Within scalar-relativistic LDA, a free pair of neutral neon and technetium atoms (lowest-energy state found, with respect to the isolated atoms) (remark: not checked against measurements) is found to have an interaction energy ΔE_int at 1.8 Å of 2.174 eV, an interaction energy ΔE_int at 2 Å of 0.881 eV, an interaction energy ΔE_int at 2.2 Å of 0.346 eV, an interaction energy ΔE_int at 2.4 Å of 0.119 eV, an interaction energy ΔE_int at 2.6 Å of 0.021 eV and an interaction energy ΔE_int at 2.8 Å of -0.020 eV.
Within scalar-relativistic Hartree-Fock, a free pair of neutral vanadium and chromium atoms (lowest-energy state found, with respect to the isolated atoms) (remark: not checked against measurements) is found to have an interaction energy ΔE_int at 1.1 Å of 37.26 eV, an interaction energy ΔE_int at 1.2 Å of 24.96 eV, an interaction energy ΔE_int at 1.3 Å of 17.27 eV, an interaction energy ΔE_int at 1.4 Å of 12.23 eV, an interaction energy ΔE_int at 1.5 Å of 8.963 eV and an interaction energy ΔE_int at 1.6 Å of 6.689 eV.
Within scalar-relativistic MP2, a free pair of neutral selenium and lutetium atoms (lowest-energy state found, with respect to the isolated atoms) (remark: not checked against measurements) is found to have an interaction energy ΔE_int at 0.35 Å of 8350.6 eV, an interaction energy ΔE_int at 0.6 Å of 1522.1 eV, an interaction energy ΔE_int at 0.7 Å of 836.8 eV, an interaction energy ΔE_int at 0.8 Å of 490.9 eV, an interaction energy ΔE_int at 0.9 Å of 302.5 eV and an interaction energy ΔE_int at 1 Å of 190.3 eV.
a free pair of neutral hydrogen and cobalt atoms (lowest-energy state found, with respect to the isolated atoms) was studied in scalar-relativistic CCSD(T) (remark: not checked against measurements), where its interaction energy ΔE_int at 0.25 Å equals 396.0 eV, its interaction energy ΔE_int at 0.3 Å equals 257.1 eV, its interaction energy ΔE_int at 0.35 Å equals 171.7 eV, its interaction energy ΔE_int at 0.4 Å equals 117.5 eV, its interaction energy ΔE_int at 0.45 Å equals 82.27 eV and its interaction energy ΔE_int at 0.5 Å equals 58.78 eV.
an isolated pair of neutral Si and Xe atoms (lowest electronic state found, relative to the separate atoms) was studied in scalar-relativistic r2SCAN (remark: not checked against measurements), where its interaction energy ΔE_int at 0.25 Å equals 7985.6 eV, its interaction energy ΔE_int at 0.3 Å equals 5330.5 eV, its interaction energy ΔE_int at 0.35 Å equals 3668.2 eV, its interaction energy ΔE_int at 0.4 Å equals 2581.4 eV, its interaction energy ΔE_int at 0.45 Å equals 1873.1 eV and its interaction energy ΔE_int at 0.5 Å equals 1400.6 eV.
Within scalar-relativistic r2SCAN, a free pair of neutral antimony and bismuth atoms (lowest-energy state found, with respect to the isolated atoms) (remark: not checked against measurements; lacks spin-orbit coupling, which matters here) is found to have an interaction energy ΔE_int at 1.2 Å of 156.1 eV, an interaction energy ΔE_int at 1.3 Å of 102.2 eV, an interaction energy ΔE_int at 1.4 Å of 67.45 eV, an interaction energy ΔE_int at 1.5 Å of 44.57 eV, an interaction energy ΔE_int at 1.6 Å of 29.20 eV and an interaction energy ΔE_int at 1.8 Å of 11.46 eV.
a free pair of neutral sodium and rhodium atoms (lowest-energy state found, with respect to the isolated atoms) was studied in scalar-relativistic MP2 (remark: not checked against measurements; less sure, as one determinant describes the pair poorly), where its interaction energy ΔE_int at 0.6 Å equals 537.7 eV.
Within scalar-relativistic r2SCAN, a free pair of neutral aluminum and nickel atoms (lowest-energy state found, with respect to the isolated atoms) (remark: not checked against measurements) is found to have an interaction energy ΔE_int at 0.5 Å of 718.4 eV, an interaction energy ΔE_int at 0.6 Å of 412.7 eV, an interaction energy ΔE_int at 0.7 Å of 248.2 eV, an interaction energy ΔE_int at 0.8 Å of 147.1 eV, an interaction energy ΔE_int at 0.9 Å of 86.64 eV and an interaction energy ΔE_int at 1 Å of 51.37 eV.
Within scalar-relativistic ωB97M-V, an isolated pair of neutral Cr and Zr atoms (lowest electronic state found, relative to the separate atoms) (remark: not checked against measurements) is found to have an interaction energy ΔE_int at 1.2 Å of 35.11 eV, an interaction energy ΔE_int at 1.3 Å of 20.05 eV, an interaction energy ΔE_int at 1.4 Å of 11.05 eV, an interaction energy ΔE_int at 1.5 Å of 5.812 eV, an interaction energy ΔE_int at 1.6 Å of 2.781 eV and an interaction energy ΔE_int at 1.8 Å of 0.162 eV.
a free pair of neutral rhodium and indium atoms (lowest-energy state found, with respect to the isolated atoms) was studied in scalar-relativistic PBE0 (remark: not checked against measurements), where its interaction energy ΔE_int at 0.35 Å equals 8582.5 eV, its interaction energy ΔE_int at 0.4 Å equals 5897.3 eV, its interaction energy ΔE_int at 0.45 Å equals 4238.2 eV, its interaction energy ΔE_int at 0.5 Å equals 3145.4 eV, its interaction energy ΔE_int at 0.6 Å equals 1796.3 eV and its interaction energy ΔE_int at 0.7 Å equals 1024.8 eV.
Within scalar-relativistic MP2, a free pair of neutral cobalt and silver atoms (lowest-energy state found, with respect to the isolated atoms) (remark: not checked against measurements) is found to have an interaction energy ΔE_int at 0.3 Å of 8086.2 eV, an interaction energy ΔE_int at 0.35 Å of 5435.0 eV, an interaction energy ΔE_int at 0.4 Å of 3776.9 eV, an interaction energy ΔE_int at 0.45 Å of 2713.7 eV, an interaction energy ΔE_int at 0.5 Å of 1991.9 eV and an interaction energy ΔE_int at 0.6 Å of 1046.8 eV.
Within scalar-relativistic r2SCAN, a free pair of neutral krypton and barium atoms (lowest-energy state found, with respect to the isolated atoms) (remark: not checked against measurements) is found to have an interaction energy ΔE_int at 3.75 Å of 0.101 eV and an interaction energy ΔE_int at 4 Å of 0.075 eV.
a free pair of neutral magnesium and sulfur atoms (lowest-energy state found, with respect to the isolated atoms) was studied in scalar-relativistic Hartree-Fock (remark: not checked against measurements), where its interaction energy ΔE_int at 1.5 Å equals 7.680 eV, its interaction energy ΔE_int at 1.6 Å equals 4.584 eV, its interaction energy ΔE_int at 1.8 Å equals 1.068 eV and its interaction energy ΔE_int at 2 Å equals -0.595 eV.
an isolated pair of neutral Zr and Hg atoms (lowest electronic state found, relative to the separate atoms) was studied in scalar-relativistic r2SCAN (remark: not checked against measurements), where its interaction energy ΔE_int at 0.35 Å equals 10759.5 eV, its interaction energy ΔE_int at 0.4 Å equals 7409.9 eV, its interaction energy ΔE_int at 0.45 Å equals 5185.5 eV, its interaction energy ΔE_int at 0.5 Å equals 3690.3 eV, its interaction energy ΔE_int at 0.6 Å equals 2014.9 eV and its interaction energy ΔE_int at 0.7 Å equals 1179.3 eV.
Within scalar-relativistic MP2, a free pair of neutral argon and cesium atoms (lowest-energy state found, with respect to the isolated atoms) (remark: not checked against measurements) is found to have an interaction energy ΔE_int at 0.4 Å of 3165.3 eV, an interaction energy ΔE_int at 0.45 Å of 2311.7 eV, an interaction energy ΔE_int at 0.5 Å of 1739.3 eV, an interaction energy ΔE_int at 0.6 Å of 1011.9 eV, an interaction energy ΔE_int at 0.7 Å of 616.7 eV and an interaction energy ΔE_int at 0.8 Å of 404.1 eV.
Within scalar-relativistic MP2, a free pair of neutral titanium and strontium atoms (lowest-energy state found, with respect to the isolated atoms) (remark: not checked against measurements) is found to have an interaction energy ΔE_int at 0.9 Å of 199.7 eV, an interaction energy ΔE_int at 1 Å of 129.6 eV, an interaction energy ΔE_int at 1.1 Å of 84.89 eV, an interaction energy ΔE_int at 1.2 Å of 55.87 eV, an interaction energy ΔE_int at 1.3 Å of 37.08 eV and an interaction energy ΔE_int at 1.4 Å of 24.76 eV.
a free pair of neutral tin and lead atoms (lowest-energy state found, with respect to the isolated atoms) was studied in scalar-relativistic PBE0 (remark: not checked against measurements; lacks spin-orbit coupling, which matters here), where its interaction energy ΔE_int at 2 Å equals 3.193 eV, its interaction energy ΔE_int at 2.2 Å equals 0.020 eV and its interaction energy ΔE_int at 2.4 Å equals -1.482 eV.
a free pair of neutral beryllium and yttrium atoms (lowest-energy state found, with respect to the isolated atoms) was studied in scalar-relativistic PBE0 (remark: not checked against measurements), where its interaction energy ΔE_int at 0.8 Å equals 91.58 eV, its interaction energy ΔE_int at 0.9 Å equals 59.50 eV, its interaction energy ΔE_int at 1 Å equals 38.58 eV, its interaction energy ΔE_int at 1.1 Å equals 25.13 eV, its interaction energy ΔE_int at 1.2 Å equals 16.61 eV and its interaction energy ΔE_int at 1.3 Å equals 11.27 eV.
an isolated pair of neutral Ne and Br atoms (lowest electronic state found, relative to the separate atoms) was studied in scalar-relativistic CCSD(T) (remark: not checked against measurements), where its interaction energy ΔE_int at 1 Å equals 56.27 eV, its interaction energy ΔE_int at 1.1 Å equals 36.49 eV, its interaction energy ΔE_int at 1.2 Å equals 24.60 eV, its interaction energy ΔE_int at 1.3 Å equals 17.12 eV, its interaction energy ΔE_int at 1.4 Å equals 12.11 eV and its interaction energy ΔE_int at 1.5 Å equals 8.590 eV.
a free pair of neutral tin and rhenium atoms (lowest-energy state found, with respect to the isolated atoms) was studied in scalar-relativistic ωB97M-V (remark: not checked against measurements), where its interaction energy ΔE_int at 0.9 Å equals 455.8 eV and its interaction energy ΔE_int at 1 Å equals 288.1 eV.
Within scalar-relativistic Hartree-Fock, a free pair of neutral indium and tantalum atoms (lowest-energy state found, with respect to the isolated atoms) (remark: not checked against measurements; lacks spin-orbit coupling, which matters here) is found to have an interaction energy ΔE_int at 1.1 Å of 176.5 eV, an interaction energy ΔE_int at 1.2 Å of 117.3 eV, an interaction energy ΔE_int at 1.3 Å of 78.85 eV, an interaction energy ΔE_int at 1.4 Å of 53.56 eV, an interaction energy ΔE_int at 1.5 Å of 36.72 eV and an interaction energy ΔE_int at 1.6 Å of 25.40 eV.
a free pair of neutral sulfur and iridium atoms (lowest-energy state found, with respect to the isolated atoms) was studied in scalar-relativistic LDA (remark: not checked against measurements), where its interaction energy ΔE_int at 0.7 Å equals 550.9 eV, its interaction energy ΔE_int at 0.8 Å equals 332.3 eV and its interaction energy ΔE_int at 0.9 Å equals 200.9 eV.
Within scalar-relativistic LDA, a free pair of neutral arsenic and hafnium atoms (lowest-energy state found, with respect to the isolated atoms) (remark: not checked against measurements; lacks spin-orbit coupling, which matters here) is found to have an interaction energy ΔE_int at 1.6 Å of 9.050 eV, an interaction energy ΔE_int at 1.8 Å of 0.155 eV, an interaction energy ΔE_int at 2 Å of -3.653 eV and an interaction energy ΔE_int at 2.2 Å of -4.846 eV.
Within scalar-relativistic PBE0, a free pair of neutral arsenic and lanthanum atoms (lowest-energy state found, with respect to the isolated atoms) (remark: not checked against measurements) is found to have an interaction energy ΔE_int at 0.3 Å of 10808.8 eV, an interaction energy ΔE_int at 0.35 Å of 7337.1 eV, an interaction energy ΔE_int at 0.4 Å of 5045.2 eV, an interaction energy ΔE_int at 0.45 Å of 3550.4 eV, an interaction energy ΔE_int at 0.5 Å of 2587.8 eV and an interaction energy ΔE_int at 0.6 Å of 1472.7 eV.